Calculations on Co4Fe6NiPt (space group C2/m, No. 12) with PW91 yield a N(E) within ~0.4 eV of EF of 0.911 states/eV per atom, a spin polarisation near the Fermi level of -68.05 % and a maximum spin magnetic moment on a single atom of 2.865 Bohr magnetons.
Calculations on AsGa2In2P3 (space group Cm, No. 8) with HSE06+D3(BJ) yield a computed electronic band gap of 0.84 eV.
Calculations on a free-standing 2D crystal of alpha-MoO3 (space group Pnma, No. 62) (1L) with optB88-vdW yield a cleavage energy Ecl of 0.48 J/m².
Calculations on Ga3InPSb3 (space group R3m, No. 160) with PBEsol yield a N(E) within ~0.4 eV of EF of 0.055 states/eV per atom.
Calculations on the (110) facet of L10 AuCu (film thickness 10.0 Å) with WC (remark: doubtful: it includes the strain energy of another functional's geometry) yield a surface energy of 1.44 J/m².
With r2SCAN+D3(BJ), we obtain for a neutral selenium-on-sulfur antisite defect (site 3 of 3) in MoS3SeW (space group P3m1, No. 156) (24-atom simulation cell) a computed largest gap near EF of 0.964 eV and a computed energy gap between occupied and unoccupied states of 0.964 eV.
Calculations on fluorite-type CoSi2 (space group Fm-3m, No. 225) with r2SCAN yield a N(E) within ~0.2 eV of EF of 0.333 states/eV per atom and a mean Fermi velocity ⟨vF⟩ of 7.666 10⁵ m/s.
Calculations on a silicon atom occupying a boron lattice site in hexagonal BMg3N3 (1 out of 8) with r2SCAN yield a computed largest gap near EF of 0.672 eV and a computed energy gap between occupied and unoccupied states of 0.672 eV.